Simulation summary

Pd at the Σ5 (001) twist grain boundary in fcc Rh, one solute atom per 0.72 nm² by GGA-PBEsol (remark: the same calculation in r2SCAN missed its lab check) -> segregation energy from a substitutional site in bulk Rh (negative if bound) (most stable site) -0.36 eV
Sn at the Rh(111)/TiN(111) coincidence interface with N-terminated TiN, one solute atom per 1.00 nm², matched at 16:13 surface cells, rotated by 13.9°, TiN strained by -0.4% and -0.4% by r²SCAN (remark: not checked against measurements; an idealized interface, with no sites tried inside the TiN) -> segregation energy from a substitutional site in bulk Rh (negative if bound) (most stable site) -0.22 eV
solute Ta at the coherent Rh(111)/Ru(0001) heterointerface, one solute atom per 0.75 nm², matched at 1:1 surface cells, rotated by 0°, Ru strained by -0.6% and -0.6% by r²SCAN (remark: not checked against measurements; an idealized interface, with no sites tried inside the Ru) -> segregation energy from a substitutional site in bulk Rh (negative if bound) (most stable site) 0.18 eV
Ru at the Rh(111)/N-terminated wurtzite AlN(000-1) coincidence interface, one solute atom per 0.75 nm², matched at 4:3 surface cells, rotated by 30°, AlN strained by -0.1% and -0.1% by r²SCAN (remark: not checked against measurements; an idealized interface, with no sites tried inside the AlN) -> segregation energy from a substitutional site in bulk Rh (negative if bound) (most stable site) -0.08 eV
Ta at the coincidence interface of Rh(111) with Ta-terminated WC-type TaN(0001), one solute atom per 1.00 nm², matched at 16:13 surface cells, rotated by 13.9°, TaN strained by 1.5% and 1.5% by RPBE (remark: not checked against measurements; an idealized interface, with no sites tried inside the TaN) -> segregation energy from a substitutional site in bulk Rh (negative if bound) (most stable site) 0.16 eV